DFT-r2SCAN predicts that Zr3TiO8 (P-43m) (+0.8% biaxial strain in the (001) plane) has a static ε<sub>r</sub> of 29.9.
DFT-r2SCAN gives CaSrMgMoO6 (F-43m) a crystallographic density D<sub>x</sub> of 4.752 g/cm3, a mean nearest-neighbor separation of 2.087 Å, a lattice parameter along the a axis of 7.834 Å and a mean distance d<sub>avg</sub> of the 12 nearest atoms from the Ca site of 2.770 Å.